Calculated properties

r2SCAN gives the Ti-Ag compound Ti2Ag (Cmcm) a field gradient Vzz (Ag) of 2.43 ×10²¹ V/m² and a field gradient's asymmetry (Ag) of 0.12.